Calculated properties

Q: What does transition-state theory on r2SCAN+rVV10 give for the reaction HfCl4 → HfCl3* + Cl* at a full inhibitor layer of isopropanol (bound by iPrOH → C3H7O* + ½ H2; 4.0 per nm²), less one molecule per cell, on bare tungsten(110) (cell footprint 1.48 nm², gas pressure set to 10 Pa) (remark: not checked against measurements; an unconfirmed saddle; with estimated vibrations)?
A: The log10 of the back-reaction rate constant in s⁻¹ at 250 °C is 12.2 and the lg of the reactive collision probability at the surface at 250 °C is 0.0.

Q: What does transition-state theory on optB88-vdW//r2SCAN+rVV10 give for the reaction RuO3(OH)* + H2 → RuHO2(OH)2* on TiN(111), with a full layer of O in the places of the next N, and H on one O in three, carrying the product of O-H* + RuO4 → O* and (RuO4·H)* (0.93 nm² cell, gas at 10 Pa) (remark: not checked against measurements; the reference surface relaxed to a lower form)?
A: The log10 of the back-reaction rate constant in s⁻¹ at 250 °C is 2.0.